Computed values

* Ga-site Al with added F close to the a-HfO2/a-InGaZnO4 interface, 1.0 Å deep in a-InGaZnO4, measured from interface 1: hybrid DFT (HSE06) (remark: one site in one model; shallow levels aren't counted; the passivant doesn't stay bonded at the defect; includes a wider rearrangement of the stack) stable charge with the Fermi level at the VBM of amorphous InGaZnO4 1 e, stable charge with the Fermi level at the CBM of amorphous InGaZnO4 -1 e
* bare Co(0001), ordered monolayer of the sulfonic acid C10H5F17O3S (R-SO3H → RSO3* + ½ H2, R = 1H,1H,2H,2H-perfluorodecyl), 3.81 molecules per nm², 2 per cell: r²SCAN+rVV10 on rev-vdW-DF2 geometries (remark: not checked against measurements) reaction energy per molecule (from the uncoated surface and the gas, negative if favourable) -2.46 eV, work function of the uncoated surface 5.12 eV
* cubic Y2O3 [Ia-3], Al on Y's site, charge +1, spin 1/2, on the Y site with 6 O at a mean 2.28 Å, about C1 symmetry, nucleus: Y with 6 O at 2.23 to 2.40 Å, 2.34 Å from the atom with the most spin: DD-PBE0 on HSE06 geometries net spin on the atom (in its Voronoi cell) -0.007 electrons
* the reaction Ru(acac)3* → Ru(CH3C(O)CHC(CH2)O)(acac)2* + H* on Ru(0001) precovered with 3.1 C2H5 per nm², 1.59 nm² cell, acac: acetylacetonate: harmonic transition-state theory on r²SCAN+rVV10//rev-vdW-DF2 (remark: the same calculation in rev-vdW-DF2 missed its lab check on clean surfaces' barriers; any barrier to entering the layer is left out; may be too fast, as any rise to the separated fragments isn't counted) log10 of the reaction probability per collision from the gas (300 °C, if the layer doesn't block it) 0.0